DFT results

With TM, we obtain for a neutral Ca vacancy defect in Ca3SiO5 (P6_3mc, hexagonal) (36-site supercell) (remark: doubtful) a net magnetic moment of the simulation cell (spin only) of 2 μB.